Computed values

borophosphosilicate glass with three B and two P to 14 Si (modelled as Si28B6P4O75), reaction P-O + H2O → P-OH + H-O of one molecule with one P-O bond, at one 1.57 Å bond picked as typical, with the attacked P bonded to 4 O, and the leaving O to 1 P and 1 Si at an angle of 127° to the bond by r2SCAN+rVV10 (remark: this method missed its lab check on reaction energies; the glass is a bond-switching model) => Δ<sub>r</sub>G at 25 °C and gas partial pressures of 1 bar each 0.13 eV, Δ<sub>r</sub>G at 400 °C and gas partial pressures of 1 bar each 0.77 eV, Δ<sub>r</sub>G at 900 °C and gas partial pressures of 1 bar each 1.57 eV